{"compound": "Ir2Ta", "space_group": "Cmcm, No. 63", "method": "r2SCAN+SOC", "N(E) within ~0.2 eV of E_F [states/eV per atom]": 0.653}
{"compound": "CuInSc2", "space_group": "P4/mmm, No. 123", "method": "r2SCAN+SOC", "N(E) within ~0.2 eV of E_F [states/eV per atom]": 0.664, "average Fermi velocity [10⁵ m/s]": 3.725}
{"compound": "LaAuSi", "space_group": "Pmma", "method": "GGA-PBEsol", "N(E) within ~0.2 eV of E_F [states/eV per atom]": 0.622, "isotropic shear modulus μ (Hill approximation) [GPa]": 29.61, "polycrystalline Young's modulus (Hill) [GPa]": 80.05, "direction-averaged Drude plasma frequency [eV]": 4.035, "ρ × λ (directional average) [10⁻¹⁶ Ω m²]": 15.28, "Voigt-Reuss-Hill Poisson ratio ν_VRH": 0.352}
{"compound": "Lu2N3Zr", "space_group": "P-3m1, No. 164", "method": "mBEEF", "N(E) within ~0.2 eV of E_F [states/eV per atom]": 0.165}
{"compound": "HfNbRu4Ti2", "space_group": "P4/mmm, No. 123", "method": "HSE", "N(E) within ~0.2 eV of E_F [states/eV per atom]": 0.280}
{"compound": "CaMg6Y", "space_group": "P-6m2", "method": "HSE", "N(E) within ~0.2 eV of E_F [states/eV per atom]": 0.638}
{"compound": "AlBTi2Zr", "space_group": "P4/mmm, No. 123", "method": "MS-B86bl", "N(E) within ~0.2 eV of E_F [states/eV per atom]": 0.600}
{"compound": "AuInZn", "space_group": "F-43m, No. 216", "method": "r²SCAN", "N(E) within ~0.2 eV of E_F [states/eV per atom]": 0.330, "average Fermi velocity [10⁵ m/s]": 12.98, "direction-averaged Drude plasma frequency [eV]": 8.573, "ρ × λ (directional average) [10⁻¹⁶ Ω m²]": 9.134}
{"compound": "Co2GeSn2", "space_group": "P-3m1, No. 164", "system": "using the Co2Al2Ge cell parameters", "method": "HSE", "N(E) within ~0.2 eV of E_F [states/eV per atom]": 0.252}
{"compound": "Pd2Ta", "space_group": "Immm, No. 71", "system": "(001) biaxial strain, ε_∥ = +3.6%, ε_⊥ = 0", "method": "GGA-PBEsol", "remark": "doubtful: the average over energy may be far from the value at the Fermi level itself, and can even change the other way", "N(E) within ~0.2 eV of E_F [states/eV per atom]": 0.639}
{"compound": "AlMo4NbPt2", "space_group": "P-4m2, No. 115", "system": "using the NbMo4Pt2Cu cell parameters", "method": "GGA-PBEsol", "N(E) within ~0.2 eV of E_F [states/eV per atom]": 0.821}
{"compound": "Mn3Pb", "space_group": "P63/mmc, No. 194", "method": "PBEsol+SOC", "N(E) within ~0.2 eV of E_F [states/eV per atom]": 1.042, "maximum atom-resolved spin moment [μB]": 3.539, "maximum absolute local orbital moment [μB]": 0.020}
{"compound": "In2Mg6Sr", "space_group": "P4/mmm, No. 123", "method": "vdW-DF3-opt2", "N(E) within ~0.2 eV of E_F [states/eV per atom]": 0.421}
{"compound": "LaAlSi2", "space_group": "P-3m1", "method": "GGA-PBEsol", "N(E) within ~0.2 eV of E_F [states/eV per atom]": 0.315}
{"compound": "MoNi2", "space_group": "Immm, No. 71", "system": "using the MoPt2 cell parameters", "method": "HSE", "N(E) within ~0.2 eV of E_F [states/eV per atom]": 0.580, "average Fermi velocity [10⁵ m/s]": 4.974}
{"compound": "NbSi2Ti2", "space_group": "P4/mbm, No. 127", "method": "r2SCAN+SOC", "N(E) within ~0.2 eV of E_F [states/eV per atom]": 0.445}
{"compound": "AlCoCu", "space_group": "I4mm, No. 107", "method": "r²SCAN", "N(E) within ~0.2 eV of E_F [states/eV per atom]": 0.436, "average Fermi velocity [10⁵ m/s]": 4.309, "direction-averaged Drude plasma frequency [eV]": 4.603, "ħω_p,ab [eV]": 4.418, "ħω_p,c [eV]": 4.952, "ρ × λ (directional average) [10⁻¹⁶ Ω m²]": 11.62}
{"compound": "Ag2AlZn3", "space_group": "R-3m, No. 166", "method": "N12", "N(E) within ~0.2 eV of E_F [states/eV per atom]": 0.294}
{"compound": "AgCuGa", "space_group": "P-6m2, No. 187", "method": "r²SCAN", "N(E) within ~0.2 eV of E_F [states/eV per atom]": 0.265, "average Fermi velocity [10⁵ m/s]": 9.887}
{"compound": "NZr2", "space_group": "P-3m1, No. 164", "method": "r²SCAN", "N(E) within ~0.2 eV of E_F [states/eV per atom]": 0.901, "average Fermi velocity [10⁵ m/s]": 2.687, "direction-averaged Drude plasma frequency [eV]": 3.911, "ħω_p,ab [eV]": 3.856, "ħω_p,c [eV]": 4.020, "ρ × λ (directional average) [10⁻¹⁶ Ω m²]": 10.85}
{"compound": "MgRhSb", "space_group": "F-43m, No. 216", "method": "GGA-PBEsol", "N(E) within ~0.2 eV of E_F [states/eV per atom]": 0.575, "average Fermi velocity [10⁵ m/s]": 7.276, "isotropic shear modulus μ (Hill approximation) [GPa]": 34.83, "polycrystalline Young's modulus (Hill) [GPa]": 94.24, "elastic constant C11 [GPa]": 152.8, "elastic constant C12 [GPa]": 83.85}
{"compound": "SrMg3Ag2", "space_group": "P6/mmm", "method": "HSE12", "N(E) within ~0.2 eV of E_F [states/eV per atom]": 0.398}
{"compound": "Ir3Si", "space_group": "P4/mmm", "method": "GGA-PBEsol", "N(E) within ~0.2 eV of E_F [states/eV per atom]": 1.123, "average Fermi velocity [10⁵ m/s]": 3.722, "isotropic shear modulus μ (Hill approximation) [GPa]": 120.3, "polycrystalline Young's modulus (Hill) [GPa]": 321.9, "elastic constant C11 [GPa]": 536.2, "elastic constant C12 [GPa]": 149.3}
{"compound": "ordered PtIn0.5Ga0.5", "space_group": "P4/mmm, No. 123", "method": "r2SCAN+SOC", "N(E) within ~0.2 eV of E_F [states/eV per atom]": 0.391}
{"compound": "AlAs3BiGa3", "space_group": "R3m, No. 160", "method": "HSE", "N(E) within ~0.2 eV of E_F [states/eV per atom]": 0.020}
{"compound": "CoRuSi3V", "space_group": "R3m, No. 160", "method": "GGA-PBEsol", "N(E) within ~0.2 eV of E_F [states/eV per atom]": 0.717, "isotropic shear modulus μ (Hill approximation) [GPa]": 51.38, "polycrystalline Young's modulus (Hill) [GPa]": 141.4, "elastic constant C11 [GPa]": 252.4, "elastic constant C12 [GPa]": 172.1, "elastic constant C13 [GPa]": 140.6}
{"compound": "SSeTe4Zr3", "space_group": "P3m1, No. 156", "system": "(0001) in-plane biaxial strain of -2%", "method": "rVV10", "N(E) within ~0.2 eV of E_F [states/eV per atom]": 0.306, "strain-induced change in total energy [meV atom⁻¹]": 6.797, "mean in-plane stress (negative in compression) [GPa]": -1.966}
{"compound": "MgPScY2", "space_group": "P4/mmm, No. 123", "method": "HSE", "N(E) within ~0.2 eV of E_F [states/eV per atom]": 0.718, "isotropic shear modulus μ (Hill approximation) [GPa]": 42.25, "polycrystalline Young's modulus (Hill) [GPa]": 103.1, "elastic constant C11 [GPa]": 148.8, "elastic constant C12 [GPa]": 12.28, "elastic constant C13 [GPa]": 20.96}
{"compound": "IrPtRuTi", "space_group": "Pmmm, No. 47", "method": "TPSS", "N(E) within ~0.2 eV of E_F [states/eV per atom]": 0.775, "average Fermi velocity [10⁵ m/s]": 4.369}
{"compound": "MoSbTi", "space_group": "I4mm, No. 107", "method": "vdW-DF3-opt2", "N(E) within ~0.2 eV of E_F [states/eV per atom]": 0.930, "average Fermi velocity [10⁵ m/s]": 3.471}
{"compound": "AgAuZr2", "space_group": "Pmm2, No. 25", "system": "using the Zr2AuZn cell parameters", "method": "GGA-PBEsol", "N(E) within ~0.2 eV of E_F [states/eV per atom]": 1.031, "average Fermi velocity [10⁵ m/s]": 3.297, "direction-averaged Drude plasma frequency [eV]": 4.818, "ρ × λ (directional average) [10⁻¹⁶ Ω m²]": 9.205}
{"compound": "LuNi2Si2", "space_group": "I4/mmm, No. 139", "system": "-1% axial strain in the [100] direction", "method": "SOGGA", "N(E) within ~0.2 eV of E_F [states/eV per atom]": 0.622, "strain-induced change in total energy [meV atom⁻¹]": 0.858, "stress along the uniaxial loading direction (positive for tension) [GPa]": -1.865}